Relaxed structures from a DFT study of Cu on Ga's site at the As core of the perfect 60° dislocation in GaAs (F-43m)

They can include metastable forms and reference structures, such as a clean host or a free molecule. Learned potentials proposed many of the starting structures, and made any amorphous part.

The defect in the dipole's cell (As288CuGa287, charge -1, net moment 1 μB), relaxed in r2SCAN:
576
Lattice="18.9511 -19.7375 -0.8986 22.6495 19.7375 0.508 0 0 16.0337" pbc="T T T"
As 24.819 -0.431 -0.215
As 23.016 -3.707 0.019
Ga 18.334 -2.874 0.004
Ga 25.322 -2.867 0.02
Ga 23.183 -6.17 0.145
As 16.096 -3.741 0.087
Ga 11.62 -2.962 0.098
As 20.647 -16.858 0.205
Ga 23.023 -16.021 0.208
As 23.192 -13.555 0.236
As 25.61 -10.27 0.237
Ga 20.931 -9.45 0.22
As 20.876 -6.991 0.162
As 27.96 -6.912 0.215
Ga 16.272 -6.178 0.211
As 30.343 -3.43 0.189
Ga 16.126 -16.04 0.26
As 16.281 -13.587 0.318
Ga 25.557 -12.76 0.262
Ga 18.583 -12.741 0.26
As 18.627 -10.286 0.26
Ga 27.955 -9.428 0.284
Ga 30.303 -5.981 0.284
Ga 14.078 -9.501 0.378
As 14.03 -7.083 0.379
As 11.789 -10.296 0.502
Ga 32.883 -2.734 0.495
Ga 9.491 -6.336 0.593
As 7.176 -7.033 0.706
As 9.483 -3.933 0.691
As 40.439 -0.437 0.656
As 33.521 -0.316 0.722
Ga 35.926 0.441 0.678
As 36.467 2.866 0.83
Ga 5.176 -2.851 0.867
Ga 1.205 0.444 1.045
Ga 32.135 3.963 1.007
Ga 34.444 7.035 0.954
As 5.763 -0.433 1.052
Ga 8.199 0.392 1.099
As 8.847 2.785 1.14
As 32.131 6.354 1.058
As 29.898 3.113 1.162
Ga 27.564 7.082 1.248
Ga 29.821 10.29 1.155
Ga 11.411 3.525 1.292
As 11.315 6.054 1.286
Ga 13.661 6.943 1.344
As 13.663 9.46 1.29
As 27.527 9.504 1.257
Ga 25.331 13.591 1.337
Ga 25.449 3.742 1.419
As 18.405 6.152 1.42
As 25.316 6.19 1.358
Ga 20.709 6.981 1.412
As 20.67 9.444 1.381
Ga 16.007 10.28 1.358
Ga 22.973 10.28 1.353
As 23.029 12.739 1.378
As 16.068 12.766 1.359
Ga 18.428 13.56 1.398
As 25.508 16.046 1.413
As 16.246 2.836 1.481
As 23.212 2.862 1.517
Ga 18.545 3.682 1.509
As 18.629 16.023 1.455
Ga 21 16.865 1.463
As 14.395 -0.534 1.554
Ga 16.622 0.377 1.69
Ga 23.619 0.422 1.749
As 21.365 -0.438 1.773
As 28.272 -0.354 1.785
As 19.517 -3.714 2.028
Ga 21.793 -2.879 1.994
Ga 30.278 0.89 2.042
As 26.606 -3.652 2.068
Ga 14.925 -2.877 2.068
Ga 28.954 -2.762 2.125
Ga 19.539 -16.023 2.217
Ga 22.043 -12.733 2.241
As 22.097 -10.268 2.227
Ga 24.427 -9.451 2.232
As 17.421 -7.008 2.217
As 24.391 -6.976 2.166
Ga 19.699 -6.166 2.157
Ga 26.717 -6.13 2.195
As 12.699 -3.755 2.219
As 17.206 -16.886 2.251
As 19.714 -13.564 2.257
Ga 15.184 -12.74 2.337
As 29.119 -10.298 2.313
Ga 17.486 -9.454 2.266
As 31.48 -6.879 2.319
Ga 12.847 -6.189 2.34
As 15.208 -10.307 2.364
Ga 10.64 -9.507 2.52
Ga 33.858 -6.116 2.459
As 34.024 -3.635 2.505
As 10.613 -7.102 2.573
Ga 36.458 -2.861 2.566
Ga 6.083 -6.202 2.739
As 36.988 -0.433 2.672
Ga 39.365 0.418 2.67
As 6.18 -3.769 2.837
Ga 8.483 -3.076 2.767
Ga 32.573 0.72 2.766
Ga 35.461 3.782 2.855
As 35.541 6.206 2.936
As 2.3 -0.415 3.032
As 33.171 3.079 2.978
As 9.112 -0.719 3.078
Ga 4.685 0.437 3.061
As 5.214 2.867 3.104
Ga 7.66 3.627 3.144
Ga 30.996 7.119 3.085
As 30.968 9.524 3.137
Ga 28.765 3.909 3.181
As 7.767 6.118 3.173
As 28.717 6.319 3.236
As 12.685 2.716 3.346
Ga 10.142 6.917 3.266
As 24.116 9.458 3.349
Ga 12.493 10.331 3.274
Ga 26.396 10.31 3.277
As 26.433 12.748 3.32
As 26.6 2.916 3.429
Ga 14.999 3.642 3.448
As 14.883 6.13 3.373
As 21.883 6.16 3.421
Ga 17.209 6.97 3.411
Ga 24.162 7.007 3.366
As 17.183 9.447 3.371
Ga 19.511 10.265 3.386
As 19.576 12.731 3.399
Ga 21.903 13.565 3.393
Ga 24.439 16.893 3.434
Ga 13.219 0.249 3.488
As 19.764 2.858 3.537
Ga 22.038 3.702 3.505
As 22.105 16.023 3.455
As 17.885 -0.441 3.736
Ga 20.147 0.41 3.732
Ga 27.044 0.498 3.738
As 24.819 -0.428 3.795
As 23.016 -3.706 4.026
Ga 18.319 -2.872 4.003
Ga 25.322 -2.865 4.028
As 16.08 -3.749 4.082
As 20.653 -16.86 4.211
Ga 23.032 -16.027 4.213
As 23.195 -13.561 4.244
As 25.612 -10.277 4.247
Ga 20.93 -9.449 4.227
As 20.876 -6.99 4.168
As 27.96 -6.914 4.225
Ga 16.262 -6.185 4.216
Ga 23.182 -6.168 4.153
As 30.343 -3.431 4.197
Ga 16.125 -16.041 4.266
As 16.283 -13.589 4.322
Ga 25.56 -12.769 4.272
Ga 18.582 -12.738 4.265
As 18.627 -10.283 4.264
Ga 27.955 -9.43 4.298
As 13.994 -7.027 4.331
Ga 30.303 -5.983 4.293
Ga 11.669 -3.022 4.331
Ga 14.061 -9.458 4.358
As 11.19 -0.646 4.401
As 11.783 -10.281 4.501
Ga 32.881 -2.735 4.502
Ga 9.475 -6.356 4.611
As 7.165 -7.044 4.722
As 9.489 -3.971 4.73
As 40.45 -0.438 4.661
As 33.518 -0.317 4.728
Ga 35.922 0.441 4.683
As 36.466 2.865 4.837
Ga 5.186 -2.854 4.871
Ga 1.224 0.44 5.045
Ga 32.136 3.968 5.013
Ga 34.443 7.047 4.957
As 5.75 -0.443 5.068
Ga 8.183 0.345 5.072
As 32.131 6.36 5.064
As 8.843 2.755 5.155
As 29.899 3.116 5.169
Ga 29.816 10.284 5.165
Ga 11.385 3.46 5.308
As 11.323 6.01 5.285
Ga 27.561 7.08 5.256
As 13.661 9.45 5.298
As 27.524 9.501 5.266
Ga 25.337 13.591 5.342
Ga 25.447 3.741 5.427
As 18.407 6.153 5.429
As 25.314 6.189 5.366
Ga 13.659 6.929 5.355
Ga 20.712 6.982 5.421
As 20.672 9.444 5.389
Ga 16.006 10.274 5.366
Ga 22.976 10.281 5.361
As 23.033 12.739 5.385
As 16.068 12.762 5.367
Ga 18.427 13.558 5.406
As 25.517 16.043 5.418
As 16.257 2.836 5.499
As 23.21 2.861 5.524
Ga 18.558 3.686 5.519
As 18.63 16.021 5.463
Ga 21.004 16.864 5.469
As 14.451 -0.534 5.644
Ga 16.684 0.388 5.71
As 21.354 -0.439 5.777
As 28.276 -0.353 5.791
Ga 23.612 0.421 5.755
As 19.512 -3.714 6.027
Ga 21.79 -2.879 5.998
Ga 30.281 0.893 6.048
As 26.607 -3.65 6.075
Ga 14.944 -2.926 6.085
Ga 28.955 -2.761 6.133
Ga 19.538 -16.022 6.219
Ga 22.042 -12.732 6.244
As 22.096 -10.267 6.232
Ga 24.427 -9.451 6.237
As 17.417 -7.011 6.22
As 24.392 -6.976 6.172
Ga 19.696 -6.168 6.16
Ga 26.718 -6.128 6.202
As 17.206 -16.888 6.254
As 19.713 -13.564 6.26
Ga 15.181 -12.731 6.331
As 15.199 -10.294 6.343
As 29.122 -10.32 6.319
Ga 17.484 -9.457 6.271
As 31.478 -6.885 6.327
As 12.76 -3.867 6.33
Ga 12.876 -6.277 6.377
Ga 10.638 -9.52 6.533
Ga 33.856 -6.12 6.466
As 34.021 -3.638 6.511
As 10.614 -7.12 6.586
Ga 36.454 -2.863 6.571
As 36.984 -0.434 6.675
Ga 39.359 0.417 6.667
Ga 6.077 -6.205 6.753
Ga 8.474 -3.085 6.786
Ga 32.575 0.722 6.773
As 6.171 -3.773 6.852
Ga 35.461 3.785 6.859
As 35.54 6.21 6.938
As 2.298 -0.415 7.046
As 33.172 3.081 6.984
As 9.081 -0.724 7.133
Ga 4.684 0.434 7.072
As 5.214 2.863 7.115
Ga 30.994 7.114 7.093
As 30.965 9.516 7.146
Ga 7.664 3.609 7.159
Ga 28.763 3.907 7.189
As 7.768 6.104 7.184
As 28.715 6.316 7.244
Ga 10.149 6.885 7.271
Ga 12.491 10.323 7.282
Ga 26.394 10.307 7.286
As 26.429 12.744 7.331
As 12.677 2.706 7.371
As 26.599 2.914 7.437
As 14.881 6.121 7.385
As 21.882 6.159 7.43
Ga 17.208 6.964 7.421
Ga 24.161 7.005 7.375
As 17.182 9.442 7.379
As 24.114 9.456 7.357
Ga 19.51 10.263 7.394
As 19.576 12.729 7.407
Ga 21.904 13.564 7.399
Ga 24.444 16.891 7.439
Ga 13.174 0.248 7.543
As 19.766 2.857 7.549
Ga 15 3.634 7.466
Ga 22.04 3.701 7.515
As 22.108 16.022 7.462
Ga 20.155 0.41 7.749
Ga 27.045 0.496 7.743
As 17.891 -0.446 7.764
As 24.82 -0.429 7.798
As 23.017 -3.707 8.029
Ga 18.341 -2.881 8.017
Ga 25.322 -2.866 8.034
As 16.103 -3.754 8.104
As 20.646 -16.858 8.215
Ga 23.023 -16.019 8.215
As 23.191 -13.555 8.248
Ga 20.93 -9.452 8.232
As 20.875 -6.992 8.171
As 27.96 -6.916 8.23
Ga 16.273 -6.197 8.23
Ga 23.182 -6.17 8.158
As 30.344 -3.432 8.205
Ga 16.125 -16.04 8.269
As 16.28 -13.586 8.32
Ga 25.557 -12.765 8.276
Ga 18.582 -12.743 8.271
As 18.627 -10.288 8.268
As 25.61 -10.275 8.251
Ga 27.956 -9.434 8.299
Ga 30.302 -5.983 8.3
Ga 14.078 -9.508 8.371
As 14.026 -7.091 8.353
Ga 11.659 -3.059 8.362
As 11.787 -10.297 8.51
Ga 32.882 -2.735 8.51
As 11.165 -0.69 8.452
Ga 9.475 -6.377 8.624
As 7.162 -7.055 8.731
As 9.477 -3.993 8.748
As 40.429 -0.438 8.662
As 33.521 -0.316 8.736
Ga 35.926 0.442 8.69
As 36.466 2.867 8.842
Ga 5.177 -2.857 8.883
Ga 1.191 0.446 9.039
Ga 32.135 3.961 9.021
Ga 34.443 7.034 8.966
As 5.728 -0.444 9.096
Ga 8.17 0.328 9.133
As 32.13 6.352 9.072
As 8.833 2.74 9.185
As 29.898 3.11 9.176
Ga 29.813 10.274 9.174
Ga 11.374 3.432 9.346
As 11.322 5.991 9.303
Ga 27.56 7.076 9.265
As 13.659 9.443 9.307
As 27.521 9.496 9.275
Ga 25.448 3.74 9.436
As 18.403 6.146 9.44
As 25.313 6.186 9.375
Ga 13.656 6.92 9.369
Ga 20.709 6.978 9.43
As 20.669 9.44 9.398
Ga 16.003 10.27 9.375
Ga 22.972 10.278 9.369
As 23.028 12.736 9.394
As 16.065 12.758 9.374
Ga 18.424 13.556 9.412
Ga 25.331 13.587 9.351
As 25.509 16.039 9.43
As 16.251 2.826 9.516
As 23.211 2.86 9.534
Ga 18.555 3.679 9.532
As 18.623 16.02 9.468
Ga 20.994 16.863 9.471
As 14.415 -0.542 9.692
Ga 16.667 0.375 9.731
As 21.368 -0.441 9.785
As 28.273 -0.356 9.799
Ga 23.622 0.421 9.762
As 19.53 -3.72 10.038
Ga 21.803 -2.882 10.006
As 26.606 -3.653 10.082
Ga 14.959 -2.935 10.106
Ga 28.954 -2.764 10.14
Ga 30.28 0.887 10.055
Ga 19.537 -16.023 10.229
As 22.094 -10.267 10.241
Ga 24.425 -9.451 10.244
As 17.43 -7.024 10.228
As 24.39 -6.976 10.179
Ga 19.706 -6.174 10.169
Ga 26.717 -6.131 10.208
As 17.203 -16.883 10.263
As 19.711 -13.565 10.27
Ga 15.187 -12.751 10.343
Ga 22.04 -12.732 10.254
As 29.12 -10.312 10.323
Ga 17.491 -9.469 10.278
As 31.479 -6.883 10.334
As 12.792 -3.937 10.308
As 15.212 -10.322 10.359
Ga 12.888 -6.341 10.377
Ga 10.639 -9.542 10.541
Ga 33.857 -6.118 10.474
As 34.022 -3.636 10.52
As 10.614 -7.145 10.595
Ga 36.457 -2.862 10.581
As 36.986 -0.432 10.685
Ga 39.363 0.42 10.681
Ga 6.073 -6.217 10.76
Ga 8.471 -3.115 10.806
Ga 32.575 0.719 10.781
As 6.164 -3.783 10.862
Ga 35.461 3.78 10.869
As 35.541 6.203 10.948
As 2.243 -0.413 11.04
Ga 4.597 0.455 11.048
As 33.171 3.078 10.993
As 5.195 2.871 11.115
Ga 30.993 7.103 11.101
As 9.034 -0.749 11.233
Ga 7.648 3.625 11.173
Ga 28.763 3.901 11.197
As 7.761 6.115 11.188
As 30.963 9.504 11.153
As 28.713 6.309 11.251
Ga 10.142 6.897 11.274
Ga 12.49 10.326 11.289
Ga 26.391 10.303 11.295
As 26.423 12.74 11.339
As 12.67 2.692 11.427
As 26.598 2.911 11.445
As 14.876 6.116 11.398
As 21.881 6.158 11.439
Ga 17.205 6.961 11.433
Ga 24.16 7.003 11.383
As 17.178 9.439 11.388
As 24.111 9.454 11.366
Ga 19.506 10.26 11.402
As 19.569 12.726 11.414
Ga 21.896 13.561 11.406
Ga 24.417 16.889 11.438
Ga 15.001 3.628 11.492
Ga 22.038 3.701 11.524
As 22.089 16.02 11.466
As 19.765 2.856 11.561
Ga 13.348 0.291 11.72
Ga 20.166 0.41 11.75
As 17.91 -0.449 11.765
As 24.821 -0.431 11.809
Ga 27.045 0.493 11.753
As 23.018 -3.708 12.043
Ga 18.355 -2.881 12.021
Ga 25.323 -2.868 12.044
As 16.128 -3.771 12.104
As 20.644 -16.858 12.227
Ga 23.02 -16.021 12.227
Ga 20.93 -9.452 12.244
As 20.877 -6.993 12.185
As 27.959 -6.914 12.237
Ga 16.284 -6.209 12.234
Ga 23.183 -6.171 12.169
As 30.343 -3.431 12.213
Ga 16.126 -16.04 12.284
As 16.28 -13.588 12.34
As 23.19 -13.555 12.259
Ga 25.555 -12.76 12.285
Ga 18.582 -12.743 12.283
As 18.626 -10.288 12.283
As 25.608 -10.27 12.26
Ga 27.954 -9.43 12.306
Ga 30.302 -5.982 12.308
Ga 14.085 -9.529 12.38
As 14.042 -7.117 12.361
Ga 11.704 -3.286 12.363
As 11.278 -0.898 12.399
As 11.788 -10.302 12.523
Ga 32.882 -2.735 12.519
Ga 9.466 -6.421 12.634
As 7.15 -7.076 12.738
As 40.435 -0.436 12.68
As 33.52 -0.316 12.746
Ga 35.926 0.441 12.701
As 9.46 -4.04 12.76
Ga 5.141 -2.858 12.872
As 36.466 2.866 12.853
Ga 32.135 3.96 13.031
Ga 34.443 7.03 12.977
As 5.619 -0.425 13.053
Ga 1.201 0.445 13.067
Ga 7.981 0.377 13.108
As 32.129 6.35 13.082
As 8.807 2.743 13.179
As 29.898 3.11 13.187
Ga 29.807 10.256 13.18
As 11.311 6.017 13.302
Ga 27.557 7.068 13.272
As 13.658 9.451 13.313
As 27.514 9.486 13.283
Ga 11.398 3.475 13.413
Ga 25.446 3.736 13.444
As 18.405 6.151 13.45
As 25.31 6.182 13.383
Ga 13.653 6.93 13.38
Ga 20.709 6.98 13.438
As 20.668 9.442 13.407
Ga 16.004 10.274 13.384
Ga 22.971 10.278 13.377
As 23.022 12.735 13.401
As 16.066 12.762 13.383
Ga 18.425 13.558 13.422
Ga 25.323 13.586 13.357
As 25.482 16.04 13.428
As 16.25 2.831 13.536
As 23.21 2.858 13.542
Ga 18.547 3.683 13.541
As 18.626 16.022 13.479
Ga 20.997 16.865 13.486
Ga 16.69 0.374 13.728
As 14.459 -0.502 13.813
As 21.362 -0.441 13.797
As 28.273 -0.356 13.809
Ga 23.617 0.418 13.772
Ga 21.797 -2.881 14.019
As 19.523 -3.716 14.056
As 26.606 -3.652 14.092
Ga 14.983 -2.895 14.071
Ga 28.954 -2.763 14.15
Ga 30.28 0.888 14.068
Ga 19.537 -16.022 14.242
As 17.425 -7.017 14.247
As 24.391 -6.975 14.19
Ga 19.702 -6.169 14.181
Ga 26.717 -6.13 14.218
As 17.204 -16.885 14.276
As 19.712 -13.564 14.281
Ga 22.041 -12.732 14.265
As 22.095 -10.267 14.252
As 29.119 -10.302 14.332
Ga 17.487 -9.462 14.293
Ga 24.426 -9.45 14.255
As 31.479 -6.879 14.343
As 12.864 -3.995 14.326
Ga 15.185 -12.741 14.361
As 15.206 -10.308 14.386
Ga 12.912 -6.386 14.394
Ga 33.857 -6.117 14.483
As 34.023 -3.635 14.529
Ga 10.638 -9.541 14.555
As 10.623 -7.144 14.607
Ga 36.457 -2.862 14.591
As 36.985 -0.432 14.696
Ga 39.361 0.419 14.694
Ga 6.049 -6.241 14.763
Ga 8.373 -3.149 14.778
Ga 32.576 0.719 14.792
As 6.09 -3.812 14.852
Ga 35.462 3.781 14.88
As 11.227 -0.684 14.973
As 33.171 3.079 15.003
As 35.541 6.204 14.961
As 8.813 -0.753 15.069
As 2.276 -0.413 15.069
Ga 4.648 0.45 15.103
As 5.199 2.874 15.131
Ga 30.992 7.105 15.112
Ga 7.643 3.632 15.168
Ga 28.763 3.903 15.206
As 7.761 6.122 15.197
As 30.963 9.507 15.164
As 28.713 6.311 15.261
Ga 10.141 6.911 15.282
Ga 12.491 10.331 15.297
Ga 26.384 10.293 15.303
As 26.405 12.726 15.346
As 12.652 2.666 15.419
As 14.882 6.13 15.4
As 21.88 6.156 15.447
Ga 17.204 6.972 15.438
Ga 24.158 7 15.392
As 17.183 9.449 15.396
As 24.106 9.448 15.374
Ga 19.51 10.266 15.411
As 19.574 12.732 15.424
Ga 21.901 13.566 15.417
As 26.598 2.912 15.454
Ga 14.939 3.632 15.487
Ga 22.037 3.7 15.532
As 22.1 16.024 15.48
Ga 24.432 16.892 15.459
As 19.765 2.857 15.566
Cu 13.295 0.393 15.657
As 17.904 -0.442 15.784
Ga 20.158 0.41 15.766
Ga 27.044 0.494 15.762
